Computed values

Within PBE0-D3(BJ)//ωB97X-D3(BJ), the gas-phase ion-pair formation e⁻ + GeCl3(dmp) → GeCl2(dmp)⁺ + Cl⁻ + e⁻ (dmp: 3-dimethylaminopropyl) (remark: not checked against measurements) is found to have a thermochemical threshold at 0 K of 5.54 eV.